Calculated properties

DFT (r2SCAN) gives Nb impurity at the Sigma 3 (111) symmetric tilt boundary about [1-10] in bcc Mo (1 solute atom per 0.69 nm²) (remark: not checked against measurements) a surface segregation energy from a substitutional site in bulk Mo, solute at its most stable site on either fracture surface (negative if bound) of -0.12 eV.
DFT (r2SCAN) predicts that interfacial Si in the Mo(110)/N-TiN(111) coincidence interface (N-terminated TiN) (interfacial solute density of one atom per 0.98 nm², 14:13 surface cells in coincidence at 0.8°, TiN side strained by 0.2% and -2.7%) (remark: not checked against measurements; an idealized interface, with no sites tried inside the TiN; the fracture surfaces are metastable) has an E_seg,FS (solute, bulk Mo substitutional site to Mo fracture surface, negative if bound) of -1.61 eV.